DFT results

uncovered (0001) face of ruthenium, surface Ru atom (bonded to 9 Ru, and to O of the adsorbate; level with the adsorbate-free surface's top heavy atom) beside intact adsorbed butanal, areal coverage of 0.99 per square nanometer
functional: RPBE ΔSCF on r²SCAN+rVV10 geometries
remark: its lab check passed, but had no case like this
Ru 3d5/2 BE (vs. E_F, one-point calibration to experiment): 279.83 eV
binding energy offset of the ruthenium 3d5/2 photoemission peak from the substrate's own peak: -0.16 eV

clean RuAl(110) slab, surface Ru atom (bonded to H, 6 Al and 4 Ru; level with the adsorbate-free surface's top heavy atom; one of 2 alike) beside reacted Pt(MeCp)Me3 (split into C8H12Pt (on Al and Ru), CH3 (on Al and Ru) and H (on Ru)), areal coverage of 1.00 per square nanometer
functional: PBEsol ΔSCF on r²SCAN+rVV10 geometries
remark: its lab check passed, but had no case like this; its calibration, in a metal, may not carry over; other products may be lower
Ru 3d5/2 BE (vs. E_F, one-point calibration to experiment): 278.56 eV